DFT results

Pt3MnLa2As4 (P-4m2) (ferromagnetic (001) sheets with alternating magnetization) was studied in PBEsol, where its atomic volume equals 19 Å^3/atom.
K4Na2SbBi (P-6m2) (under uniaxial strain of -3.6% in the [1-100] direction) was studied in r2SCAN, where its atomic volume equals 38 Å^3/atom.
InGa2B2As5 (Imm2) was studied in PBEsol, where its atomic volume equals 19 Å^3/atom.
Within MACE-MPA-0 (machine-learned potential), Cs2TlCrF6 (Fm-3m) is found to have an atomic volume of 21 Å^3/atom.
BiZrPt16 (C2/m) was studied in PBEsol, where its atomic volume equals 16 Å^3/atom.
ZnPb4S4Se (R3m) was studied in PBEsol, where its atomic volume equals 24 Å^3/atom.
Within PET-OMat-S+D3(BJ) (machine-learned potential), COS (carbonyl sulfide) (R3m) (-1% (10-10) biaxial strain) is found to have an atomic volume of 21 Å^3/atom.
Within PBEsol, Rh3IrHf4As4 (P-43m) is found to have an atomic volume of 18 Å^3/atom.
InNi8Ca3 (R3m) (at a pressure of 10 GPa) was studied in PET-OMat-S (machine-learned potential), where its atomic volume equals 14 Å^3/atom.
Within HSE06, Al2Ag5 (I4/mmm) (at a pressure of 2.5 GPa) is found to have an atomic volume of 16 Å^3/atom.
C7H4BrNS (P21) was studied in r2SCAN+D3(BJ), where its atomic volume equals 13 Å^3/atom.
AlInCoRh (F-43m) was studied in PBEsol, where its atomic volume equals 14 Å^3/atom.